Simulation summary

B3MoTa (Cmcm) by r2SCAN meta-GGA => imaginary part of the dielectric constant due to interband transitions at 3 eV 13, imaginary part of the dielectric constant due to interband transitions at 5 eV 12